Computed values

compound	space group	theory	result
Ta3Co5B2	P4/mbm	r²SCAN	per-axis rms displacement of Ta atoms from equilibrium at 0 K 0.027 angstrom; per-axis rms displacement of Co atoms from equilibrium at 0 K 0.038 angstrom; per-axis rms displacement of B atoms from equilibrium at 0 K 0.058 angstrom
BaBiSbO6	P-31c	r²SCAN	dω_max/dP 5.5 cm-1/GPa; mode Grüneisen parameter γ of the highest optical phonon 0.67; minimum mode Grüneisen parameter for frequencies at or above 50 cm-1 -0.8; B_0 78 GPa
Al₂BiP	I4̄2d, tetragonal	r²SCAN+rVV10	rms thermal displacement of Al atoms parallel to c at 298 K 0.100 angstrom; 298 K rms displacement ⟨u_⊥c²⟩^(1/2) of aluminum atoms 0.100 angstrom; rms thermal displacement of Bi atoms parallel to c at 298 K 0.100 angstrom; 298 K rms displacement ⟨u_⊥c²⟩^(1/2) of bismuth atoms 0.095 angstrom; rms thermal displacement of P atoms parallel to c at 298 K 0.089 angstrom; 298 K rms displacement ⟨u_⊥c²⟩^(1/2) of phosphorus atoms 0.091 angstrom
In₂GeTe₆	C2/c, monoclinic	r²SCAN and r²SCAN+rVV10	high-frequency dielectric constant ε_∞ 11.0; ionic contribution to the dielectric constant 21.4; refractive index n 3.32; birefringence 0.928; sub-bandgap reflectance 0.288; electronic polarizability volume 62.2 Å³ per formula unit